At the r2SCAN+rVV10 level, B3ON2F (P21) shows a formation energy of -1.98 eV per atom.
At the r2SCAN meta-GGA level, half-Heusler ZrIrAs (F-43m, cubic) shows a shear modulus of 68 GPa and a Young's modulus of 179 GPa.